F-modified Mo(110) (1.2 F nm⁻² added to the bare surface), recoil ejection of MoF from the surface, collective kick of the MoF unit (shared ligands in) along the surface normal, outward, 10 Mo–Mo and 2 F–Mo bonds to the surface, Mo at −1.48 Å relative to the highest atom, 0.84 nm² cell, 0 K, one 9.008 eV trajectory by r²SCAN molecular dynamics => magnetic moment within the MoF's atomic spheres (at 144.28 fs) 3.93 μB, magnetic moment within the MoF's atomic spheres (at 185.59 fs) 3.94 μB, magnetic moment within the MoF's atomic spheres (at 240.6 fs) 3.95 μB